DFT results

r2SCAN+rVV10 gives cubic GaRu<sub>4</sub>Ge<sub>3</sub> (Im-3m, No. 229) a shear modulus of 80 GPa and a Young's modulus of 216 GPa.
r2SCAN meta-GGA gives hexagonal Ta<sub>2</sub>TiN<sub>3</sub> (P6<sub>3</sub>/mmc, No. 194) a shear modulus of 210 GPa and a Young's modulus of 520 GPa.
r2SCAN meta-GGA gives cubic Sn<sub>2</sub>AuNaCl<sub>6</sub> (Pa-3, No. 205) a shear modulus of 5 GPa and a Young's modulus of 13 GPa.
r2SCAN meta-GGA predicts that tetragonal LaTeS (P4/nmm, No. 129) has a shear modulus of 31 GPa and a Young's modulus of 80 GPa.
r2SCAN meta-GGA gives rhombohedral Ga<sub>2</sub>MgAs<sub>2</sub> (R-3m, No. 166) a shear modulus of 39 GPa and a Young's modulus of 98 GPa.
r2SCAN+rVV10 gives Sr2NiTiO5 (P4/mmm) a shear modulus of 90 GPa and a Young's modulus of 230 GPa.
r2SCAN meta-GGA gives tetragonal Al<sub>10</sub>Ag<sub>3</sub>Na<sub>4</sub>Si<sub>4</sub> (I4/mmm, No. 139) a shear modulus of 28 GPa and a Young's modulus of 73 GPa.
r2SCAN meta-GGA gives rhombohedral MoScC<sub>2</sub> (R-3m, No. 166) a shear modulus of 149 GPa and a Young's modulus of 373 GPa.
r2SCAN meta-GGA predicts that BeGaAsTe (R3m) has a shear modulus of 44 GPa and a Young's modulus of 108 GPa.
r2SCAN+rVV10 gives monoclinic CdTlRbSe<sub>3</sub> (Cc, No. 9) a shear modulus of 10 GPa and a Young's modulus of 26 GPa.
r2SCAN meta-GGA predicts that trigonal ordered Na<sub>1.5</sub>Li<sub>1.5</sub>As (P-3m1, No. 164) has a shear modulus of 23 GPa and a Young's modulus of 55 GPa.
r2SCAN meta-GGA predicts that monoclinic ZnCu<sub>5</sub>Ge<sub>6</sub>O<sub>18</sub> (P2/m, No. 10) has a shear modulus of 29 GPa and a Young's modulus of 72 GPa.
r2SCAN+U gives monoclinic V<sub>2</sub>P<sub>2</sub>O<sub>7</sub> (C2/m, No. 12) a shear modulus of 67 GPa and a Young's modulus of 173 GPa.
r2SCAN+rVV10 gives cubic In<sub>4</sub>Ge<sub>4</sub>O<sub>13</sub>F (F-43m, No. 216) a shear modulus of 68 GPa and a Young's modulus of 184 GPa.
r2SCAN meta-GGA predicts that hexagonal Sn<sub>4</sub>Pt<sub>4</sub>HfLu<sub>3</sub> (P-62m, No. 189) has a shear modulus of 65 GPa and a Young's modulus of 167 GPa.
r2SCAN meta-GGA gives rhombohedral AgLaO<sub>2</sub> (R-3m, No. 166) a shear modulus of 23 GPa and a Young's modulus of 64 GPa.
r2SCAN meta-GGA gives triclinic Sc<sub>3</sub>Gd<sub>5</sub>O<sub>12</sub> (P-1, No. 2) a shear modulus of 77 GPa and a Young's modulus of 201 GPa.
r2SCAN+rVV10 gives K4(O2)Br2 (I4/mmm) a shear modulus of 11 GPa and a Young's modulus of 29 GPa.
GGA-PBEsol gives tetragonal In<sub>2</sub>NbZr<sub>2</sub>Ca (P4/mmm, No. 123) a shear modulus of 32 GPa and a Young's modulus of 84 GPa.
r2SCAN+U predicts that Zn3Mn5O8 (R-3m) has a shear modulus of 66 GPa and a Young's modulus of 175 GPa.
r2SCAN meta-GGA gives HgCdAs2P2 (P41) a shear modulus of 26 GPa and a Young's modulus of 67 GPa.
r2SCAN meta-GGA gives ScW2C3 (P63/mcm) a shear modulus of 218 GPa and a Young's modulus of 532 GPa.
DFT-LDA predicts that rhombohedral Al<sub>4</sub>GaB<sub>6</sub> (R-3m, No. 166) has a shear modulus of 80 GPa and a Young's modulus of 205 GPa.
r2SCAN meta-GGA predicts that Tb2Fe12As7 (P-6) has a shear modulus of 41 GPa and a Young's modulus of 110 GPa.
r2SCAN+rVV10 predicts that triclinic ordered Rb<sub>2</sub>Te<sub>1.5</sub>S<sub>1.5</sub> (P1, No. 1) has a shear modulus of 11 GPa and a Young's modulus of 27 GPa.
r2SCAN+rVV10 gives tetragonal PtCs<sub>2</sub>Te<sub>4</sub>Se<sub>12</sub> (P-4b2, No. 117) a shear modulus of 8 GPa and a Young's modulus of 22 GPa.
r2SCAN meta-GGA gives tetragonal Ga<sub>8</sub>Fe<sub>17</sub>Ta<sub>7</sub> (I4mm, No. 107) a shear modulus of 95 GPa and a Young's modulus of 239 GPa.
r2SCAN meta-GGA gives tetragonal Mo<sub>2</sub>VLa<sub>2</sub>TlO<sub>12</sub> (P4/nbm, No. 125) a shear modulus of 32 GPa and a Young's modulus of 83 GPa.
r2SCAN meta-GGA predicts that Ru3Rh (R-3m) has a shear modulus of 201 GPa and a Young's modulus of 499 GPa.
r2SCAN meta-GGA predicts that trigonal Zn<sub>7</sub>CaO<sub>8</sub> (P3m1, No. 156) has a shear modulus of 36 GPa and a Young's modulus of 98 GPa.
r2SCAN meta-GGA gives triclinic HgCaSr<sub>2</sub>B<sub>4</sub>O<sub>10</sub> (P-1, No. 2) a shear modulus of 28 GPa and a Young's modulus of 76 GPa.
r2SCAN+U predicts that orthorhombic Pa<sub>4</sub>Cu<sub>2</sub>O<sub>11</sub> (C222<sub>1</sub>, No. 20) has a shear modulus of 42.5 GPa and a Young's modulus of 115 GPa.